Calculated properties

| Compound | Space group | Case | Theory | Result |
|---|---|---|---|---|
| orthorhombic Sr2MnPt7P3 | F222 | B on the P site (B(P)) (4-fold site), substituted fraction x = 1/6 | DFT-HSE06 | cell spin magnetic moment 9.889 Bohr magnetons; maximum local spin moment 4.503 Bohr magnetons |
| trigonal SrRuNiO6 | P312 | Mn on the Ru site (Mn(Ru)), Mn doping level: 25% | PBEsol+DMFT | highest long-lived on-site d-electron moment in the paramagnetic (PM) phase 2.676 Bohr magnetons; largest instantaneous d-electron local moment 2.957 Bohr magnetons |
| TlAgMnSnBr6 | R3 | - | PBEsol+SOC | maximum local spin moment 4.328 Bohr magnetons; maximum absolute m_orb over all atomic sites 0.013 Bohr magnetons; energy of mixing ΔE_mix (reference states: Tl2MnSnBr6 and Ag2MnSnBr6, both in space group R-3) 20.55 meV atom⁻¹ |
| tetragonal SrCaSi4 | I-4m2 | (100)-oriented surface, thickness t = 4.3 Å | HSE03+SOC | calculated VBM–CBM gap 0.00 eV |